DFT results

| Formula | Symmetry | System | Method | Remark | Substitutional energy [eV] |
|---|---|---|---|---|---|
| NbW$_2$S$_4$Se$_2$ | Cm, #8 | I dopant on a S site (I$_{\mathrm{S}}$) (site 3 of 4), sublattice concentration 1/12 | r²SCAN+D3(BJ) | - | 1.16 |
| Li$_2$Fe$_2$CS | P4mm, #99 | N dopant on a C site (N$_{\mathrm{C}}$), sublattice concentration 1/4 | PBE | doubtful: it includes the strain energy of another functional's geometry | -0.57 |
| BiSb$_3$Se$_3$Te$_3$ | P1, #1 | As dopant on a Sb site (As$_{\mathrm{Sb}}$) (next to 2 Se and 4 Te), sublattice concentration 1/9 | PBE+D3(BJ) | doubtful | 0.48 |
| Cu2GaAlO4 | P-3m1 | Cd substituting for Ga, 1 in 4 | revPBE | doubtful: it includes the strain energy of another functional's geometry | 3.45 |
| YScPt$_2$Bi$_2$ | P$\bar{4}$m2, #115 | Se dopant on a Bi site (Se$_{\mathrm{Bi}}$) (site 2 of 2), sublattice concentration 1/8 | PBE | doubtful: it includes the strain energy of another functional's geometry | 0.14 |
| ReNCl4 | I4 | Tc substituting for Re, 1 in 4 | rev-vdW-DF2 | doubtful | 0.27 |
| SnSSe | P3m1, #156 | Mo dopant on a Sn site (Mo$_{\mathrm{Sn}}$) (next to 6 S), sublattice concentration 1/8 | PET-OMat-S (machine-learned potential) | doubtful: it includes the strain energy of another functional's geometry | 0.07 |
| Li$_2$GaPTe | P4/mmm, #123 | Se dopant on a P site (Se$_{\mathrm{P}}$), sublattice concentration 1/5 | PBEsol | doubtful | -0.82 |
| B2 CoAl | Pm-3m | Ru substituting for Al, 1 in 16 | LDA | doubtful: it includes the strain energy of another functional's geometry | 2.91 |
| GeCrTe3 | - | Al substituting for Ge in a sheet, 1 in 6 | SevenNet-0 (machine-learned potential) | - | -0.50 |
| Al$_6$C$_3$N$_2$ | R$\bar{3}$m, #166 | Si dopant on a N site (Si$_{\mathrm{N}}$), sublattice concentration 1/6 | MACE-MPA-0 (machine-learned potential) | - | 4.73 |
| rutile-type rhodium(IV) oxide | - | N dopant on an O site (N$_{\mathrm{O}}$), sublattice concentration 1/16 | optB88-vdW | doubtful: it includes the strain energy of another functional's geometry | 2.15 |
| 2H-moly disulfide | P6$_3$/mmc, #194 | W dopant on a Mo site (W$_{\mathrm{Mo}}$), sublattice concentration 1/8 | PET-OMat-S+D3(BJ) (machine-learned potential) | - | 0.18 |
| InAs (indium monoarsenide) | P3m1, #156 | Te dopant on an As site (Te$_{\mathrm{As}}$), sublattice concentration 1/18 | PET-OMat-S+D3(BJ) (machine-learned potential) | - | -0.14 |
| SnMgO$_2$ | P2$_1$/m, #11 | Sb dopant on a Sn site (Sb$_{\mathrm{Sn}}$), sublattice concentration 1/8 | PBE+D3 | doubtful: it includes the strain energy of another functional's geometry | 1.37 |
| Si (elemental silicon) | P$\bar{1}$, #2 | substitutional C impurity (C$_{\mathrm{Si}}$) (site 4 of 4), sublattice concentration 1/32 | PBEsol | - | 1.10 |
| MgHgSe$_2$ | R3m, #160 | P dopant on a Se site (P$_{\mathrm{Se}}$) (next to 1 Hg and 3 Mg), sublattice concentration 1/14 | LDA | doubtful: it includes the strain energy of another functional's geometry | 2.25 |
| MoSSe | P$\bar{3}$m1, #164 | Re dopant on a Mo site (Re$_{\mathrm{Mo}}$), 1 in every 8, with -3% equibiaxial strain parallel to (0001) in the ordered crystal's frame | optB88-vdW | doubtful: it includes the strain energy of another functional's geometry | 1.61 |
| TaNb2N3 | P-6m2 | V substituting for Nb, under +1.5% of biaxial strain in the (0001) plane, 1 in 8 | PET-MAD-S 1.6 (machine-learned potential) | - | 0.34 |
| Ru$_4$GeSi$_3$ | R3, #146 | Mn dopant on a Ru site (Mn$_{\mathrm{Ru}}$) (next to 1 Ge, 6 Ru and 6 Si), sublattice concentration 1/16 | MACE-MPA-0 (machine-learned potential) | - | 0.07 |
| LaRu2P2 | I4/mmm | Sr substituting for La, 1 in 5 | PET-OMAD-S (machine-learned potential) | - | 0.57 |
| PtTe | R$\bar{3}$m, #166 | In dopant on a Pt site (In$_{\mathrm{Pt}}$), sublattice concentration 1/14 | PBEsol | doubtful | 0.77 |
| IrSbS | Pmn2$_1$, #31 | B dopant on a S site (B$_{\mathrm{S}}$), sublattice concentration 1/8 | PET-OMat-S (machine-learned potential) | - | 2.90 |
| Mg3Zn5O8 | Pm | La substituting for Mg (site 2 of 3), 1 in 6 | LDA | doubtful: it includes the strain energy of another functional's geometry | -0.11 |